DFT results

Ca2Pd2Cu intermetallic in No. 71, (100) slab, 4.2 Å thick film
functional: HISS
work function: 3.22 eV

Ta2WN3 in P-6m2, (11-20) surface, 8.7 Å film
functional: DFT-LDA
work function: 4.48 eV

NbCoP in P-62m, (10-10) surface, 15.6 Å film
functional: DFT (PBEsol)
work function: 3.88 eV

La6RhCo in R-3, (10-10) surface, 9.7 Å film
functional: HSE06 hybrid DFT
work function: 2.64 eV

Ba2NiGe (barium nickel germanide) in No. 160, (11-20) slab, 4.3 Å thick film
functional: r2SCAN meta-GGA
work function: 2.42 eV

LaRu2Ge2 (lanthanum ruthenium germanide) in No. 139, (100) slab, 8.5 Å thick film
functional: DFT (PBEsol)
work function: 4.24 eV

Ru4RhAl5, (110) film, about 9 Å thick ({310} on the underlying cubic axes), with In for the outermost Al
functional: vdW-DF3-opt1
work function: 4.31 eV

Hf2Au3 intermetallic in No. 129, (100) slab, 7.0 Å thick film
functional: r2SCAN+SOC
work function: 4.02 eV

V2WSi2 in P4/mbm, (100) surface, 16.1 Å film
functional: N12
work function: 4.37 eV

YRhGa intermetallic in No. 62, (010) slab, 4.3 Å thick film
functional: DFT (PBEsol)
work function: 3.60 eV

BaMgAu2 intermetallic in No. 166, (11-20) slab, 14.1 Å thick film
functional: BEEF-vdW
work function: 3.35 eV

PtGaGe in F-43m, (110) surface, 8.4 Å film
functional: DFT (PBEsol)
work function: 4.81 eV

Cr3C (chromium carbide) in No. 62, (001) slab, 6.7 Å thick film
functional: HSE06 hybrid DFT
work function: 4.51 eV

Sc2InN (scandium indium nitride) in No. 63, (001) slab, 11.2 Å thick film
functional: AM05
work function: 3.03 eV

ordered Ba1.5Ca0.5Mg (110) in No. 123, 9.0 Å thick film
functional: DFT (PBEsol)
work function: 2.57 eV

Au3Cu in P63/mmc, (10-10) surface, 9.7 Å film
functional: WC
work function: 5.07 eV

LuPb2 intermetallic in No. 139, (101) slab, 7.3 Å thick film
functional: r2SCAN+rVV10+SOC
work function: 3.65 eV

ZrNi2Si2 in P4/nmm, (100) surface, 7.6 Å film
functional: HSE06 hybrid DFT
work function: 4.33 eV

eta-Sn4Au (001) in No. 68, 13.0 Å thick film
functional: r2SCAN meta-GGA
work function: 4.26 eV

Nb2Ti2CN3 (110) in No. 123, 8.6 Å thick film
functional: r2SCAN meta-GGA
work function: 3.02 eV

Sr6Rh2Ag intermetallic in No. 162, (11-20) slab, 3.7 Å thick film
functional: HSE06 hybrid DFT
work function: 2.48 eV

Au3In intermetallic, (001) surface slab, approx. thickness 10 Å, Al instead of the outermost In
functional: DFT (PBEsol)
work function: 5.05 eV

Pd2Ni2Zn3 intermetallic in No. 166, (001) slab, 12.0 Å thick film
functional: DFT (PBEsol)
work function: 4.70 eV

ordered In0.75Al0.25P (11-20) in No. 166, 7.6 Å thick film
functional: HSE06 hybrid DFT
work function: 5.17 eV

MoNiCu2 intermetallic in No. 99, (110) slab, 7.3 Å thick film
functional: HSE12s
work function: 4.12 eV

NbW2Mo8 intermetallic in No. 12, (100) slab, 11.2 Å thick film
functional: r2SCAN+SOC
work function: 3.95 eV

Sc3As2S (010) in No. 71, 10.7 Å thick film
functional: DFT (PBEsol)
work function: 3.63 eV

ScIrAl2 intermetallic in No. 63, (001) slab, 3.5 Å thick film
functional: TM
work function: 3.62 eV

TiMo intermetallic in No. 59, (100) slab, 8.9 Å thick film
functional: HISS
work function: 4.60 eV

ZrS (zirconium sulfide) in No. 129, (100) slab, 12.5 Å thick film
functional: DFT (PBEsol)
work function: 3.32 eV

Sc6IrAs2 (scandium iridium arsenide) in No. 189, (10-10) slab, 6.3 Å thick film
functional: DFT (PBEsol)
work function: 3.20 eV

Fe2NiGa intermetallic in No. 139, (100) slab, 5.2 Å thick film
functional: BEEF-vdW
work function: 4.63 eV